DFT-PBE run on ordered Hg0.5Zn0.5S0.5Se0.5 in P3m1, No. 156 finished: cell volume per atom = 25.2 Å³ per atom
DFT-HSE06 run on cinnabar (mercury sulfide), (0001) plane strained biaxially by -1% finished: calculated minimum direct band gap = 1.958 eV [experiment: unstrained HgS (red HgS, P3121): band gap 2.1 eV]